| formula | symmetry | case | method | result |
|---|---|---|---|---|
| CuNi8F24 | Pmmm | wavelength: 555, thickness: 200 | r2SCAN | least plasma energy over polarisations 1.87 eV; ratio of the second-greatest to the greatest of the three principal plasma energies 0.97; reflectance at 555 nm 6 %; plasmonic quality −ε1/ε2 at 555 nm 0.00; lightness L* 34; redness a* 23 |
| rock-salt tantalum carbide | Fm3̄m, #225 | wavelength: 633, thickness: 10 | r2SCAN | least plasma energy over polarisations 8.45 eV; ratio of the second-greatest to the greatest of the three principal plasma energies 1; reflectance at 633 nm 68 %; plasmonic quality −ε1/ε2 at 633 nm 1.04; lightness L* 82; redness a* -2 |